Q: What does RPBE//rev-vdW-DF2 give for the surface reaction SiBrI2* → SiI2* + Br* over ZrSi2(021), Si-terminated, axes c < a < b?
A: The activation energy (E_a) relative to the adsorbed reactant state is 0.37 eV.

Task: estimate the RPBE//rev-vdW-DF2 result for the reaction SiH3Cl* → SiH2Cl* + H* on Si-terminated PtSi(011) (axes b < a < c) precovered with 4.4 PF3 per nm² (surface cell area 1.58 nm²) (remark: the layer rearranges into a lower form than its reference; the layer has a lower arrangement that the search missed; counts from the reactant's rearranged layer; the search may have missed a lower arrangement of the layer; the reactant is unbound in this method, so this means little).
Answer: activation energy (E_a) relative to the adsorbed reactant state 0.37 eV

Task: estimate the r²SCAN+rVV10//rev-vdW-DF2 result for the reaction Ru(EtCp)2* → Ru(EtCp)* + (EtCp)* on Al-terminated RuAl(100) precovered with 1.9 CH3CH(CH2)CH3 per nm² (surface cell area 1.61 nm²) (remark: the same calculation in rev-vdW-DF2 missed its lab check on clean surfaces' barriers; the path may rise further; only an estimate, as no saddle converged).
Answer: activation energy (E_a) relative to the adsorbed reactant state 2.84 eV and transition-state energy relative to the gas-phase reactant 1.67 eV

Task: estimate the r²SCAN+rVV10//rev-vdW-DF2 result for the decomposition of surface-bound CH2CCHCCH to surface-bound CHCCHCCH and hydrogen adatom on Ir(100) (remark: the same calculation in rev-vdW-DF2 missed its lab check).
Answer: activation energy (E_a) relative to the adsorbed reactant state 0.54 eV and transition-state energy relative to the gas-phase reactant -5.88 eV

Q: What does rev-vdW-DF2 give for the reaction Co(iPr-dad)2* → Co(CH3CH(CH3)NCHCNCH(CH3)CH3)(iPr-dad)* + H* on Si-terminated CoSi2(111) precovered with 5.4 Cl per nm² (1.49 nm² cell, iPr-dad: 1,4-diisopropyl-1,4-diazabutadiene) (remark: this method missed its lab check on clean surfaces' barriers; the barrier may be too high, as the path starts above the reactants' lowest state)?
A: The activation energy (E_a) relative to the adsorbed reactant state is 1.02 eV and the transition-state energy relative to that on the clean surface, both referenced to the gas phase is -0.35 eV.

Q: What does rev-vdW-DF2 give for the reaction TaI2* → TaI* + I* on Al-terminated Al3Ta(110) precovered with 17.2 Al per nm² (1.4 nm² cell) (remark: this method missed its lab check on clean surfaces' barriers; the surface itself rearranges; an adsorbed state may be short-lived; the top lies below the separated reactants or products)?
A: The activation energy (E_a) relative to the adsorbed reactant state is 0.26 eV.

Task: estimate the rev-vdW-DF2 result for the reaction MoO2Cl2* → MoO2Cl* + Cl* on Si-terminated Mo3Si(110) precovered with 3.7 N(CH3)2 per nm² (1.35 nm² cell) (remark: this method missed its lab check on clean surfaces' barriers; the layer rearranges into a higher form than its reference, and a lower one may exist; the search may have missed a lower arrangement of the layer).
Answer: activation energy (E_a) relative to the adsorbed reactant state 0.62 eV, transition-state energy relative to the gas-phase reactant -1.91 eV and transition-state energy relative to that on the clean surface, both referenced to the gas phase 0.76 eV

Task: estimate the rev-vdW-DF2 result for the reaction SiF3N(CH3)2* → N(CH3)2* + SiF3* on Mo/Si-terminated tetragonal MoSi2(110) (remark: this method missed its lab check; DFT didn't follow the whole path).
Answer: activation energy (E_a) relative to the adsorbed reactant state 0.39 eV and transition-state energy relative to the gas-phase reactant -0.35 eV